1. monoclinic ordered LaLuS₂Te₀.₅Se₀.₅ (C2, no. 5): SG4 formation energy -1.9 eV per atom
2. monoclinic RbNaCdO₂ (rubidium sodium cadmium oxide) (C2/m, no. 12): MVS (remark: doubtful) hole mass (harmonic mean over directions) 1.250 m_e